DFT results

| formula | case | functional | surface-normal KE of SiO at 47.76 fs [eV] | surface-normal KE of SiO at 63.71 fs [eV] | surface-normal KE of SiO at 87.63 fs [eV] | surface-normal KE of SiO at 124.79 fs [eV] |
|---|---|---|---|---|---|---|
| oxygen-modified β-Si₃N₄(10-10) (formerly bare, 2 N substituted by 3 O, 6.0 per nm²) | recoil ejection of SiO from the surface, SiO with its shared ligands kicked outward normal to the surface, its Si bonded to 3 surface O atoms and its O atoms making 1 bonds to surface Si, Si 2.42 Å under the uppermost atom, 1.32 nm², 0 K, one run at 29.02 eV recoil | r2SCAN molecular dynamics | 3.46 | 1.67 | 0.52 | 0.36 |